ordered Si0.5Sn0.25Ge0.25 (Pmm2), neutral vacant Sn site (VSn) (site 1 of 2), 24-atom cell, from the pure elements / PBEsol / formation enthalpy 1.76 eV
Cd2HgZn2Se5 (Cm) / PBE / mean atomic volume 27.3 Å³ per atom
In2Ga4AsP5 (Cm) / PBEsol / directionally averaged hole effective mass (harmonic mean) 0.158 m_e / E_mix (ref. InGa2P3 and InGa2As3, both Cm) 4.355 meV/atom
InGa2P2As (Cm) / PBEsol / directionally averaged hole effective mass (harmonic mean) 0.136 m_e / GH 41.81 GPa / modulus of elasticity (Hill average) 105.3 GPa / Poisson's ratio from the Hill-averaged bulk and shear moduli 0.260 / empirical Vickers hardness estimate 6.313 GPa
ordered Sn0.5Ge0.5N (Ima2) / PBE / calculated direct gap Eg,dir 1.539 eV
CeCu2Ge2 (I4/mmm), substitutional Ga on the Ge site (GaGe), 1 in 10 / PBE (remark: doubtful) / density of states N(E) averaged over approximately EF ± 0.4 eV 1.218 states/eV per atom / degree of spin polarisation around EF 53.68 %
aluminum tantalate (AlTaO4) (I41md), (110) face, 9.2 Å film / HSE06@PBE / electron affinity (EA) 4.23 eV
PdNiGe (P4/nmm), substitutional Fe on the Pd site (FePd), 25% Fe / PBE / lattice parameter a 3.624 Å / length of lattice vector c 6.248 Å / average of the 13 shortest interatomic distances from the doping site 2.839 Å / per-atom volume change ΔV/V0 -1.643 %
Mg2H2O3 (P-3m1), isolated sheet, 2 layers / CHGNet 0.3.0+D3(BJ) (machine-learned potential) / cleaving energy 0.34 J m⁻²
titanium dioxide (TiO2) (Pnma), (010) face, 5.6 Å film / revPBE / surface energy σ 0.14 J m⁻²; vs observed: TiO2 (rutile, P42/mnm): mean surface energy = 2.2 J/m² (anhydrous surface)
gold (Au) / MACE-MPA-0 (machine-learned potential) / Poisson's ratio from the Hill-averaged bulk and shear moduli 0.431 / longitudinal wave velocity of the polycrystalline aggregate 2.985 km/s / shear sound speed (polycrystalline) 1.038 km/s / θD from the mean sound velocity 133.8 K; vs observed: Poisson's ratio = 0.42 (fcc, as drawn), longitudinal speed of sound = 3.39 km/s, transverse speed of sound = 1200 m/s (293 K, hard-drawn), Debye temperature = 165 K (fcc)
(11-20) MgCd3S2Te2 surface (R3m), 4.3 Å film / PBE / ionization potential 5.77 eV
(11-20) NiCuSb2 surface (P-3m1), 8.1 Å film / PBEsol / surface energy σ 0.95 J m⁻²
indium monoselenide (InSe) (R3m) / r2SCAN (remark: doubtful: it includes the strain energy of another functional's geometry) / ΔHf -0.67 eV/atom; vs observed: formation enthalpy = -118 kJ/mol (rhombohedral, 298 K)
ScIrSi3 (I4mm), (100) surface, 4.1 Å film / PW91 / density of states N(E) averaged over approximately EF ± 0.2 eV 0.585 states/eV per atom
(11-20) ZnHgSeTe surface (R3m), 4.3 Å film / r2SCAN / surface energy σ 0.12 J m⁻²
K2MgNiF6 (P4/mmm) / PET-OMat-S+D3(BJ) (machine-learned potential) / mean atomic volume 13.1 Å³ per atom
(11-20) HfTaCN surface (R3m), 6.3 Å film / PBEsol / surface energy σ 3.29 J m⁻²
(11-20) ordered AlP0.6Sb0.4 surface (R3m), 6.1 Å film / PBE / ionization potential 5.09 eV
AuPt, film, in (110) orientation,, about 8 Å thick, with Ti for the outermost Au / PBEsol / E_vac − EF 4.95 eV
NbWS4 (Cm), isolated sheet, 2 layers / rev-vdW-DF2 / E_vac − EF 6.15 eV
(110) ordered KBr0.5I0.5 surface (P4/mmm), 11.9 Å film / PBE+rVV10L / electron affinity (EA) 2.06 eV
(100) YScPb surface (I4/mmm), 4.5 Å film / rev-vdW-DF2 / density of states N(E) averaged over approximately EF ± 0.2 eV 1.702 states/eV per atom
WTiSiGe (Pmm2), neutral vacant Ge site (VGe) (next to 2 Ge, 4 Si, 4 Ti and 2 W), 32-atom cell / PBEsol / density of states N(E) averaged over approximately EF ± 0.4 eV 0.540 states/eV per atom